Computed values

ScHf3Pt12 (P4/mmm), neutral Pt vacancy (site 2 of 5), 32-atom cell, from the pure elements
functional: MS1
remark: doubtful: it includes the strain energy of another functional's geometry
energy of formation: 2.70 eV

FeRuTe4 (No. 10), neutral Te monovacancy (4-fold site), 24-atom supercell, elemental reference states
functional: optPBE-vdW
energy of formation: 3.01 eV

CeRu4P12 (Im-3), neutral Ru vacancy, 34-atom cell, from the pure elements
functional: PBEsol
energy of formation: 5.37 eV

CsLiZrF$_{6}$ (P312, No. 149), neutral O$_{i}$ center, 27 atoms per supercell, pure elements as reference
functional: SevenNet-0 (machine-learned potential)
energy of formation: 2.27 eV

SnCo3Ge2 (P6/mmm), neutral Sn vacancy, 36-atom cell, from the pure elements
functional: SOGGA
remark: doubtful: it includes the strain energy of another functional's geometry
energy of formation: 3.98 eV

In4NPAs2 (P-42m), neutral As vacancy, 32-atom cell, from the pure elements
functional: r2SCAN+D3(BJ)-ATM
energy of formation: 1.76 eV

FeTeSe (P2/m, No. 10), neutral V$_{Se}$ center, 24 atoms per supercell, pure elements as reference
functional: MACE-MPA-0+D3(BJ) (machine-learned potential)
energy of formation: 2.15 eV

CdZn3O4 (P21), neutral O vacancy (site 3 of 4), 32-atom cell, from the pure elements
functional: LDA
remark: doubtful: it includes the strain energy of another functional's geometry
energy of formation: 3.03 eV

Ba2Pt6SnGe (C2/m), neutral Pt interstitial, 30-atom cell, from the pure elements
functional: r2SCAN+SOC
remark: doubtful: it includes the strain energy of another functional's geometry
energy of formation: 0.78 eV

Ga$_{5}$AlAsSb$_{5}$ (P3m1, No. 156), neutral V$_{Sb}$ center (site 4 of 5), 36 atoms per supercell, pure elements as reference
functional: vdW-DF3-opt1
remark: doubtful
energy of formation: 2.76 eV

PtAu$_{2}$ (I4/mmm, No. 139), neutral Au$_{i}$ center, 27-atom supercell, Pt-rich conditions
functional: optB86b-vdW
remark: doubtful: it includes the strain energy of another functional's geometry
energy of formation: 6.27 eV

Nb$_{2}$Pd$_{9}$Sb (P4/mmm, No. 123), neutral Sb$_{Pd}$ center (site 1 of 4), 24 atoms per supercell, pure elements as reference
functional: PBEsol
energy of formation: 1.88 eV

Zr$_{4}$C$_{2}$SbS (P$\bar{6}$m2, No. 187), neutral V$_{S}$ center, 32 atoms per supercell, pure elements as reference
functional: PBEsol
energy of formation: 4.39 eV

CsNa$_{2}$Bi (R$\bar{3}$m, No. 166), neutral V$_{Cs}$ center, 32 atoms per supercell, pure elements as reference
functional: PBEsol
energy of formation: 1.36 eV

ordered PbS$_{0.25}$Se$_{0.75}$ (P4/mmm, No. 123), neutral Se$_{i}$ center, 32 atoms per supercell, pure elements as reference
functional: MACE-MPA-0 (machine-learned potential)
energy of formation: 1.32 eV

Hf$_{4}$CuGa (P4/mcc, No. 124), neutral V$_{Hf}$ center, 24 atoms per supercell, pure elements as reference
functional: HSE06
remark: doubtful: it includes the strain energy of another functional's geometry
energy of formation: 2.55 eV

Fr$_{4}$AuCl$_{3}$ (Cmmm, No. 65), neutral Fr$_{i}$ center, 32 atoms per supercell, pure elements as reference
functional: PBEsol
energy of formation: 1.43 eV

RuCo$_{2}$PtAl$_{4}$ (R$\bar{3}$m, No. 166), neutral Ru$_{Pt}$ center, 32 atoms per supercell, pure elements as reference
functional: r2SCAN
remark: doubtful
energy of formation: 0.05 eV

In$_{6}$P$_{2}$As$_{3}$Sb (P$\bar{4}$m2, No. 115), neutral V$_{In}$ center (site 2 of 3), 24 atoms per supercell, pure elements as reference
functional: HSE06
remark: doubtful: it includes the strain energy of another functional's geometry
energy of formation: 2.80 eV

IrPTe (P213), neutral P-on-Ir antisite, 24-atom cell, from the pure elements
functional: MACE-MPA-0 (machine-learned potential)
energy of formation: 2.33 eV

Ga8P5Sb3 (R3), neutral P-on-Sb antisite, 32-atom cell, from the pure elements
functional: HSE06
remark: doubtful: it includes the strain energy of another functional's geometry
energy of formation: -0.58 eV

Ba$_{4}$PtAg$_{2}$ (P$\bar{1}$, No. 2), neutral V$_{Ag}$ center, 35 atoms per supercell, pure elements as reference
functional: r2SCAN
energy of formation: 0.58 eV

Sc$_{2}$AgGa (Fm$\bar{3}$m, No. 225), neutral Ag$_{Sc}$ center, 32 atoms per supercell, pure elements as reference
functional: PET-OMat-S (machine-learned potential)
energy of formation: 0.89 eV

Ga$_{3}$P$_{2}$As (Cc, No. 9), neutral As$_{P}$ center (site 1 of 2), 36 atoms per supercell, pure elements as reference
functional: HSE06
remark: doubtful: it includes the strain energy of another functional's geometry
energy of formation: 0.16 eV